Calculated properties

DFT-r2SCAN gives an In atom (bonded to 6 O; 3.47 Å from the defect) at an O vacancy holding two H (charge +2; as one H on metal and a hydroxyl; the missing O was bonded to 4 In; nearest metals In at 2.1 Å, In at 2.3 Å, In at 2.3 Å, In at 2.6 Å and Ga at 3.5 Å) in a-In–Ga–Zn–O with cation ratio In:Ga:Zn = 3:1:2 (remark: such values missed their lab check, which had only other elements; a learned potential made the glass) a ¹¹⁵In NMR quadrupolar coupling parameter C_Q of -369 MHz and an electric field gradient asymmetry parameter of 0.41. LAK on r2SCAN geometries gives an In atom (bonded to 6 O; 3.60 Å from the defect) at an O vacancy (charge +2; the missing O was bonded to 3 In; nearest metals In at 2.3 Å, In at 2.5 Å, In at 3.2 Å, In at 3.6 Å and In at 3.7 Å) in amorphous In-Zn-O with In:Zn = 5:1 (remark: such values missed their lab check, which had only other elements; a learned potential made the glass; includes a lasting rearrangement of the glass) a ¹¹⁵In NMR quadrupolar coupling parameter C_Q of 137 MHz. LAK on r2SCAN geometries gives an In atom (bonded to 5 O; to 4 O without the defect; 1.95 Å from the defect) at an O vacancy (charge +2; the missing O was bonded to 2 In and 1 Zn; nearest metals Zn at 1.9 Å, In at 1.9 Å, In at 2.3 Å, In at 3.1 Å and In at 3.2 Å) in a-In–Ga–Zn–O with cation ratio In:Ga:Zn = 4:1:1 (remark: such values missed their lab check, which had only other elements; a learned potential made the glass) a ¹¹⁵In NMR quadrupolar coupling parameter C_Q of -149 MHz. DFT-r2SCAN predicts that an In atom (bonded to 5 O; 3.75 Å from the defect) at an O vacancy holding one H (charge -1; as H on metal; the missing O was bonded to 3 In and 1 Ga; nearest metals Ga at 1.8 Å, In at 2.2 Å, In at 2.4 Å, In at 2.7 Å and Ga at 2.8 Å) in amorphous In-Ga oxide (In:Ga = 1:2) (remark: such values missed their lab check, which had only other elements; a learned potential made the glass; metals trap two of the electrons, and in HSE06 such forms are almost never as stable as charge +1; includes a lasting rearrangement of the glass) has a ¹¹⁵In NMR quadrupolar coupling parameter C_Q of 209 MHz and an electric field gradient asymmetry parameter of 0.57. HSE06 on r2SCAN geometries predicts that an In atom (bonded to 5 O; 3.24 Å from the defect) at interstitial H (charge -1; as H on metal; nearest metals Zn at 1.7 Å, In at 1.9 Å, Zn at 2.5 Å, Ga at 2.9 Å and In at 3.2 Å) in a-In–Ga–Zn–O with cation ratio In:Ga:Zn = 5:1:3 (remark: such values missed their lab check, which had only other elements; a learned potential made the glass; usually not the lowest form at this charge) has a ¹¹⁵In NMR quadrupolar coupling parameter C_Q of -203 MHz. DFT-r2SCAN predicts that an In atom (bonded to 6 O; 3.89 Å from the defect) at interstitial H (charge -1; as H on metal; nearest metals In at 1.7 Å, Ga at 2.6 Å, In at 2.7 Å, Ga at 2.8 Å and Zn at 2.8 Å) in a-In–Ga–Zn–O with cation ratio In:Ga:Zn = 1:4:1 (remark: such values missed their lab check, which had only other elements; a learned potential made the glass; usually not the lowest form at this charge; the sign means little, as η is near 1) has a ¹¹⁵In NMR quadrupolar coupling parameter C_Q of 226 MHz and an electric field gradient asymmetry parameter of 0.92. LAK on r2SCAN geometries gives an In atom (with a share of the trapped electrons; neighbours O at 2.12, 2.15, 2.18, 2.22 and 2.61 Å; nearest metal Ga at 2.61 Å; 3.73 Å from the defect) at interstitial H (charge -1; as a hydroxyl; nearest metals Ga at 2.3 Å, In at 2.4 Å, Ga at 2.6 Å, In at 2.6 Å and In at 3.4 Å) in amorphous In-Ga-O with In:Ga = 3:1 (remark: such values missed their lab check, which had only other elements; a learned potential made the glass; it may ionize in a larger cell; metals trap two of the electrons, and in HSE06 such forms are almost never as stable as charge +1) a ¹¹⁵In NMR quadrupolar coupling parameter C_Q of 296 MHz and an electric field gradient asymmetry parameter of 0.89. DFT-r2SCAN predicts that an In atom (bonded to 5 O at 2.06 to 2.28 Å) in a-In–Ga–Zn–O with cation ratio In:Ga:Zn = 10:1:1 (pristine structure from quench run 7) (remark: such values missed their lab check, which had only other elements; a learned potential made the glass) has a ¹¹⁵In NMR quadrupolar coupling parameter C_Q of 220 MHz and an electric field gradient asymmetry parameter of 0.37.